Calculated properties

gaseous CrCp2 by PBE0-D3(BJ) (remark: a ground state's spin is unsure) -> d_min(Cr-C), central atom to ligand 2.117 Å, max. Cr-C bond length (central atom to ligand) 2.208 Å, central Cr atomic charge from intrinsic atomic orbitals 0.97 e, central-atom Cr charge from Bader charge analysis 1.15 e